| formula | symmetry | system | theory | nearest-neighbour F–Te distance, charge state +1 [Å] |
|---|---|---|---|---|
| 2H-MoTe2 | P63/mmc | interstitial F | HSE06 | 1.94 |